CaLuSeS (P4mm) | HISS | volume 22 Å3/atom